DFT results

| formula | case | theory | remark | result |
|---|---|---|---|---|
| decomposition of adsorbed CHNH2 to adsorbed NH2 and adsorbed CH on the Ru(0001) surface | - | harmonic transition-state theory on optB88-vdW//rev-vdW-DF2 | the same calculation in rev-vdW-DF2 missed its lab check on barriers | log10 of the forward rate constant in s⁻¹ (200 °C) 5.2; log10 of the forward rate constant in s⁻¹ (300 °C) 6.7; log10 of the forward rate constant in s⁻¹ (400 °C) 7.8; log10 of the backward rate constant in s⁻¹ (300 °C, per site at unit coverages) -0.8 |
| gaseous CH3CH2CH2CH2CH2CH2NH | - | ωB97M-V//ωB97X-D3(BJ) | not checked against measurements | adiabatic ionization energy (the cation is rearranged) 5.07 eV |
| isolated Al2O3(100) slab of 6 cation layers built from the θ phase (C2/m) | indexed with a = 11.8 Å, b = 2.9 Å, c = 5.6 Å, (2×1) slab, each surface with 2 adsorbed H2O per 33 Å² | r2SCAN+rVV10 | the same calculation in HSE06 missed its lab check; sensitive to the arrangement of H; the k-mesh can miss a band edge | ionisation energy (from the bulk band edge, mean of both faces) 6.03 eV |
| gaseous SnCl3I | name: trichloroiodotin | ωB97X-D3(BJ) | - | Sn-Cl distance (center to ligand) 2.284 Å; Sn-I distance 2.592 Å; Cl-Sn-Cl angle 108 degrees; Cl-Sn-I angle 111 degrees |
| rutile-phase TiO2 containing 2 Ga in place of Ti and 1 vacant O site per 8 formula units | most stable candidate in the search, (101) layer of P1 symmetry locked in plane to the SnO2 lattice, rutile prototype axes | LDA | the same calculation in r2SCAN+rVV10 missed its lab check; for one orientation of the dopants; the cell is polar, so this may be a frozen ferroelectric's response; r2SCAN+rVV10 missed a lab check of how strain shifts anatase's soft mode; undoped rutile TiO2 comes out much too soft | soft-mode frequency along a 74 cm-1; soft-mode frequency along b 74 cm-1; soft-mode frequency along c 104 cm-1; soft-mode share of the ionic permittivity along a 0.26; soft-mode share of the ionic permittivity along b 0.19; soft-mode share of the ionic permittivity along c 0.38 |
| the gas-phase reaction Si(NHEt)(OMe)3 → Si(NH2)(OMe)3 + C2H4 | - | transition-state theory on ωB97M-V//PBE0-D3(BJ) | not checked against measurements | log10 of the high-pressure rate constant in s⁻¹ (200 °C) -20.1; log10 of the high-pressure rate constant in s⁻¹ (300 °C) -14.3; log10 of the high-pressure rate constant in s⁻¹ (400 °C) -10.1 |
| bare TiN(100) | surface Ti atom (bonded to 5 N, and to N of the adsorbate; 0.1 Å above the adsorbate-free surface's top heavy atom) beside the adsorbed product of the step HfCp(NMe2)3 → Hf(C5H5)(NMe2)2* + NMe2*, coverage 0.86 per nm² | r2SCAN ΔSCF on r2SCAN+rVV10 geometries | its lab check passed, but had no case like this; the program warned about the relaxation's electronic state; its calibration, in a metal, may not carry over; the product may have lower forms | core-level Ti 2p3/2 binding energy (from the Fermi level, calibrated to one measured line) 455.23 eV |
| wurtzite-type GaN with magnesium substituted on 16.7% and silicon on 16.7% of the cation sites | (0001) film, biaxial strain ε = +2%, one quasi-random cation arrangement in a Ga32Mg8Si8N48 cell | r2SCAN+rVV10 | - | volume per cation site 22.87 Å³; c/a ratio 1.570; mean internal parameter u 0.3832; mean in-plane stress (positive if tensile) 7.7 GPa |